DFT results

compound & functional & r_W–N (new bond in product 1) [Å] & Mayer's bond order for the new tungsten-nitrogen bond in the first-listed product & Hirshfeld charge of W in the first product [e] & r(H–Cl) for the bond formed in the second product [Å] & BO_Mayer(H–Cl) of the new bond in product 2 \\
\hline
gas-phase ligand exchange via proton transfer WCl6 + (CH3)2NNH2 → W(CH3N(CH3)NH)Cl5 + HCl & ωB97X-D3(BJ) & 1.89 & 1.74 & 0.56 & 1.28 & 0.99 \\